Simulation summary

amorphous Hf76Y18La6 oxide | r2SCAN+rVV10 (remark: a learned potential made the glass) | electronic dielectric constant: 4.35 | ε<sub>static</sub>: 22.2
amorphous As21S79 | r2SCAN+rVV10 (remark: a learned potential made the glass) | electronic dielectric constant: 5.26 | ε<sub>static</sub>: 6.30